First-principles data

formula & space group & experimental value & theory & remark & B0 [GPa] \\
\hline
Ru2HfVN4 & R3m & - & PET-OMat-S (machine-learned potential) & - & 232 \\
orthorhombic W3CrB4 & Imm2, No. 44 & - & MACE-MPA-0 (machine-learned potential) & - & 341 \\
orthorhombic niobium(IV) oxide & Pbca, No. 61 & NbO2 (tetragonal, I41/a): bulk modulus = 234.55 GPa (298 K, isothermal, Hill average from single-crystal constants, ultrasonic pulse) & MACE-MPA-0 (machine-learned potential) & doubtful: the cell is unstable against strain in DFT & 187 \\
orthorhombic FeCoNi2 & Pmm2, No. 25 & - & EAM (force field) & - & 159 \\